crystal  symmetry  case  functional  remark  result  measured
FeIn3  P42/mnm  -  r²SCAN  without LO-TO splitting  highest-frequency Γ mode without LO–TO splitting 263 1/cm  -
Ir5CuAl4  P4/mmm  -  HSE06  -  mean density of states in a window of roughly ±0.2 eV centred on EF 0.172 states/eV per atom  -
Mg2Al3InO8  Cm  on the lattice of Mg2Al3GaO8  r²SCAN  -  avg. NN distance rNN 1.892 Å; average nearest-neighbor distance at the 6-coordinate In site 2.114 Å  -
cubic Mg6GeO8  Fm-3m  under 6 GPa pressure  evGW0@r2SCAN  -  theoretical direct band gap 7.764 eV  -
33R-silicon carbide  R3m  under biaxial strain of +3% in the (0001) plane, other dimensions fixed  PBEsol  -  low-frequency dielectric constant 11  unstrained SiC (α, P63mc): static permittivity = 9.7 (298 K, DC)
MoZnAl2  I4/mmm  -  PBEsol  without LO-TO splitting  highest-frequency Γ mode without LO–TO splitting 391 1/cm  -
orthorhombic AlZn2BaGe  Imm2  -  HSE06  -  theoretical energy gap 0.0 eV  -
tetragonal In2Pt2Sr  I4/mmm  -  HSE06  -  mean density of states in a window of roughly ±0.2 eV centred on EF 0.425 states/eV per atom  -